| Formula | Symmetry | System | Theory | Remark | Result |
|---|---|---|---|---|---|
| BaMg2As2 | I4/mmm | (100) surface, 17.2 Å film | hybrid DFT (HSE06) | - | calculated band gap 1.00 eV |
| rhombohedral Li₇TaO₆ (lithium tantalum oxide) | R3 | Mn_Li defect (site 1 of 3), 1 out of 14 | AM05 | - | total magnetic moment per cell 4 μB; largest atomic spin magnetic moment 4.209 μB |
| tetragonal intermetallic MgLa₄Zn | P4/mmm | - | HISS | - | electronic density of states near the Fermi level (within about 0.4 eV) 0.967 states/eV per atom |
| monoclinic V₂O₅ (vanadium oxide) | Cc | neutral Hᵢ defect, periodic cell with 28 atoms | DFT (PBEsol) | doubtful: the moment doesn't fit the electron count, so bands are partly filled on this k-mesh | total magnetic moment per cell 0.704 μB; largest atomic spin magnetic moment 0.122 μB |
| triclinic Mg₂Hg₄S₂TeSe₃ | P1 | - | DFT (r2SCAN) | - | VRH shear modulus G 15.09 GPa; polycrystalline Young's modulus (Hill) 41.11 GPa; energy of mixing ΔE_mix (reference states: MgHg₂STe₂ and MgHg₂SSe₂, both in space group Cm) -2.293 meV per atom; polycrystalline Poisson's ratio ν (Hill average) 0.362; polycrystalline longitudinal sound velocity 3.327 km/s; vt (polycrystal) 1.548 km/s |
| kyanite (Al2SiO5) | P-1 | Bi substituting for Al (site 4 of 4), 1 in 8 | optB86b-vdW | doubtful: it includes the strain energy of another functional's geometry | substitution energy 7.28 eV |
| monoclinic ZnCo₅Al₃Si₆ (zinc cobalt aluminum silicide) | C2/m | middle dopant–dopant configuration | hybrid DFT (HSE06) | - | electronic density of states near the Fermi level (within about 0.4 eV) 0.163 states/eV per atom |
| monoclinic Mg₃ZnO₄ (magnesium zinc oxide) | C2/m | neutral Zn_Mg defect (site 2 of 3), 32-atom cell, chemical potentials of the pure elements | WC | doubtful: it includes the strain energy of another functional's geometry | defect formation enthalpy ΔHf 2.46 eV |
| tetragonal intermetallic MgIr₄NiGa₂ | P4/mmm | neutral Vac_Ir defect, 32-atom cell, chemical potentials of the pure elements | DFT (r2SCAN) | - | defect formation enthalpy ΔHf 1.09 eV |
| K2NiO2 | I4/mmm | (110) surface, 8.3 Å film | LDA+U | - | surface energy γ 0.35 J m-2 |
| rhombohedral ScIn₂CrS₆ (scandium indium chromium sulfide) | R3 | neutral Liᵢ defect, periodic cell with 40 atoms | BLYP | doubtful: the moment doesn't fit the electron count, so bands are partly filled on this k-mesh | total magnetic moment per cell 12.83 μB; largest atomic spin magnetic moment 2.897 μB |
| cubic Ti₄Co₇Ge₆ (titanium cobalt germanide) | Im3̄m | Ga_Ti defect, 1 out of 8 | DFT (r2SCAN) | - | lattice parameter a 7.594 Å; mean distance between the dopant and its 12 nearest neighbours 2.695 Å; change in cell volume per atom 0.126 % |